DFT results

At the DFT (r2SCAN) level, BiIrO4 (C2/c) shows a total magnetic moment per atom of 0.00 μ_B/atom.
According to Boltzmann equation in r2SCAN, with Sr's mass set to 24.3, Sr4Ta2O9 (P-3c1) (temperature: 300, mass of: Sr, mass: 24.3) has a r2SCAN Boltzmann-transport lattice thermal conductivity κ_lat at 300 K, averaged over x, y and z, with the mass of one element artificially changed of 2.71 W/(m K), a maximum directional κ_L at 300 K from the r2SCAN phonon Boltzmann transport equation with one element's mass modified of 2.89 W/(m K), a lattice thermal conductivity along the least conductive direction at 300 K (BTE, r2SCAN, one element's atomic mass modified) of 2.61 W/(m K), a κ_L,max/κ_L,min at 300 K (r²SCAN, BTE, mass of one element modified) of 1.11, an isotopically pure average lattice thermal conductivity at 300 K (r2SCAN, BTE, one element's mass changed) of 2.74 W/(m K) and a mean phonon Γ/ω at 300 K (r2SCAN BTE, atomic mass of one species altered) of 3.51 %.
At the DFT (PBEsol) level, Ag2SiO3 (P212121) shows a total magnetic moment per atom of 0.00 μ_B/atom.
According to r2SCAN+rVV10, Zn2TeS (Cm) has a cell volume per atom of 23.4 Å3/atom.